First-principles data

## LaTiAl2O6 (space group R32), 7.5 GPa
PBEsol results
lattice parameter a: 5.156 Å
c-axis lattice parameter: 12.73 Å
D_calc: 5.723 g/cm³
mean nearest-neighbour distance: 1.928 Å
⟨d⟩ from the Ti site to its 12 NNs: 2.592 Å